Computed values

B₂BaCuO₅ (C2, No. 5) by HSEsol => local spin moment on Cu 0.74 μB